Calculated properties

We ran r2SCAN+rVV10 on Ag5AuSc2Sb4S12 in P-1 and found that its ρ is 4.72 g/cc and its cohesive energy Ec is 3.76 eV atom⁻¹.

We ran r2SCAN on HfZr3Fe6Al2 in R3m and found that its ρ is 7.66 g/cc, its formation energy with respect to competing phases is 21 meV per atom, its cohesive energy Ec is 5.18 eV atom⁻¹ and its density of states at the Fermi energy is 0.65 per eV per atom.